First-principles data

## RbPbTlBr6 (P312), +0.75% biaxial strain in the (11-20) plane
GW (G0W0 from r2SCAN) results
theoretical E_g (direct): 3.630 eV

## O8 Si1 Ti1 Zr2 (Cmm2)
vdW-DF-cx results
harmonic average of the effective mass of holes over crystal directions: 2.231 m_0